Simulation summary

*RuH(PF2)2(PF3)2 → *Ru(PF2)2(PF3)2 + *H over Ru(0001) by RPBE//rev-vdW-DF2 (remark: this method puts whole depositions too far uphill; a bond is so stretched that an adsorbate may be little more than its pieces) => reaction energy (each species adsorbed separately) -0.20 eV
silanol-terminated SiO2(101) in the α-cristobalite structure, α_OH = 4.9 OH/nm² (single silanols only), reaction O-Hf(NEt2)3* → O-Hf(NHEt)(NEt2)2* + CH2=CH2 (alkene elimination; following O-H* + Hf(NEt2)4 → O-Hf(NEt2)3* + HNEt2; the grafted Hf is bonded to one O and one OH of the surface), cell cross-section 1.63 nm² parallel to the surface by rev-vdW-DF2//r²SCAN+rVV10 (remark: not checked against measurements) => reaction energy (to the separated products) 1.14 eV, reaction energy (to the separated products, at the best site found) 0.77 eV, reaction energy (to the adsorbed products, before desorption) 0.81 eV, desorption energy of the gaseous product 0.33 eV